Calculated properties

* HfVO₄ (P2₁/c): PET-OMat-S (machine-learned potential) V/N 11 Å³/atom
* SbVSe₄ (P6̄m2), Mo replacing vanadium, 1 in 4: PBE+D3(BJ) ΔE_sub 0.4 eV